How well do first-principles methods describe LiMgPtSb (F-43m)?

Lattice constant a
- calculated, PBEsol: 6.459 Å
- calculated, r2SCAN: 6.48 Å
- experiment: 6.308 Å (filled zincblende type)